{"formula": "(101̄0)-oriented AlN functionalized with a single NH₂ at every surface Al site and a single H at every surface N site", "case": "reaction N-AlMe(OiPr)* + NH2 → N-Al(OiPr)(CH2)* + NH3 (hydrogen abstraction by a radical; following N-H* + AlMe2(OiPr) → N-AlMe(OiPr)* + CH4; the grafted Al is bonded to one N and one NH2 of the surface), simulation cell of area 0.93 nm²", "xc": "HSE06-D3(BJ)//r2SCAN+rVV10", "remark": "not checked against measurements", "energy barrier relative to the adsorbed reactants [eV]": 0.22, "ETS relative to the separated reactants [eV]": 0.03, "ΔE‡_rev (adsorbed products → TS) [eV]": 0.73, "overall kinetic barrier (largest E_later − E_earlier over all pairs of states, counting desorption) [eV]": 0.24}
{"formula": "bare Ru(0001) slab", "case": "(cyclopentadienyl)tris(dimethylamido)hafnium adsorbed on a full inhibitor layer of C6H6 (bound by C6H6 → C6H6*; 2.5 per nm²), less one molecule per cell,, supercell area of 1.57 nm²", "xc": "transition-state theory on optB88-vdW//r2SCAN+rVV10", "remark": "not checked against measurements; with estimated vibrations", "Arrhenius parameter Ea of molecular desorption at 250 °C [eV]": 1.53, "150 °C rate constant for desorption as the intact molecule, as log10(k/s⁻¹)": 5.6, "250 °C rate constant for desorption as the intact molecule, as log10(k/s⁻¹)": 9.1, "350 °C rate constant for desorption as the intact molecule, as log10(k/s⁻¹)": 11.5}
{"formula": "InGaZnO₄ in a low-density amorphous state at 5.24 g/cm³", "case": "O atom (bonded to 1 In, 2 Ga and 1 Zn at 1.87 to 2.42 Å), defect-free quenched configuration #2", "xc": "r2SCAN", "remark": "such values missed their lab check; a learned potential made the glass", "¹⁷O quadrupole coupling constant (C_Q) [MHz]": 3.03, "electric field gradient asymmetry parameter": 0.83}
{"formula": "the reactant complex of the gas-phase reaction MoOCl4 + Si(OCH3)(OSiH3)3 → MoO(CH3O)Cl3 + SiCl(OSiH3)3", "case": "singlet; second reactant: a molecular model of a methoxy group; surface modeled: silica", "xc": "PBE0-D3(BJ)//ωB97X-D3(BJ)", "remark": "not checked against measurements", "H_rel (298 K, separated reactants as zero) [kJ/mol]": -56.4}
{"formula": "near-interface Ga dangling bond with three N back-bonds at SiO₂/GaN(11̄00)", "case": "distance from interface 1 into the GaN: 0.6 Å", "xc": "TASK", "remark": "one site in one model; shallow levels aren't counted", "equilibrium trap charge state with the Fermi level at Ev of GaN [e]": 1, "stable charge state at the CBM of GaN [e]": 0.00}
{"formula": "tetragonal P42/nmc ZrO₂ co-doped with Ta on 12.5% of cation sites and N on 6.25% of anion sites", "case": "0 GPa, Zr₂₈Ta₄O₆₀N₄ quasirandom supercell, single configuration", "xc": "r2SCAN+rVV10", "remark": "this method missed its lab check", "mean static k value at fixed strain": 47.2, "minimum principal value of the static relative permittivity tensor at fixed strain": 19.4, "middle principal static relative permittivity at fixed strain": 55.4, "largest principal static dielectric constant at fixed strain": 66.7}
{"formula": "alpha-AlF₃", "case": "aluminum-site tin", "xc": "HSE06", "remark": "this method missed its lab check", "most positive stable charge [e]": 1, "lowest stable charge state [e]": -1}
{"formula": "the gas-phase ion-pair formation e⁻ + NiCl2(C2H4) → NiCl2⁻ + C2H4⁺ + e⁻", "xc": "CCSD(T)//ωB97X-D3(BJ)", "remark": "not checked against measurements", "0 K thermochemical limit for the reaction [eV]": 8.07}